PBEsol ΔSCF on r²SCAN+rVV10 geometries predicts that a surface Ga atom (bonded to 3 N, and to O of the adsorbate; level with the adsorbate-free surface's top heavy atom; Ga-N 1.90 to 1.93 Å, Ga-adsorbate O 1.87 Å) beside reacted acetylacetone (enol) (split into C5H7O2 (on Ga) and H (on N)) on bare, unpassivated (101̄0) GaN (1.01 nm⁻² coverage) (remark: its lab check passed, but had no case like this; its calibration, in a metal, may not carry over; other products may be lower) has a Ga 2p3/2 BE (vs. E_vac of the adsorbate-free surface, one-point calibration to experiment) of 1122.14 eV. PBEsol ΔSCF on r²SCAN+rVV10 geometries predicts that a surface Ga atom (bonded to 4 O, and to N of the adsorbate; 1.0 Å below the adsorbate-free surface's top heavy atom) beside intact adsorbed SiH3(NMe2) on amorphous InGaZnO₄ bearing 6.9 OH groups per square nanometer (0.86 nm⁻² coverage) (remark: its lab check passed, but had no case like this; one small patch, and a learned potential made the glass; the surface is metastable, as it has a lower form; partly dissociated, with a bond stretched by over 18%; its calibration, in a metal, may not carry over) has a Ga 2p3/2 BE (vs. E_vac of the adsorbate-free surface, one-point calibration to experiment) of 1121.71 eV. r²SCAN ΔSCF on r²SCAN+rVV10 geometries gives a surface Ga atom (bonded to 2 F and 3 O; 1.6 Å below the surface's top heavy atom; one of 4 alike) of fluorinated β-Ga2O3(010), with 2.9 terminal F and 8.7 bridging F per nm² (remark: its lab check passed, but had no case like this; the surface is metastable, as it has a lower form; its calibration, in a metal, may not carry over) a binding energy E_b of the gallium 2p3/2 level with respect to the vacuum level on a scale anchored to one measured peak of 1124.67 eV.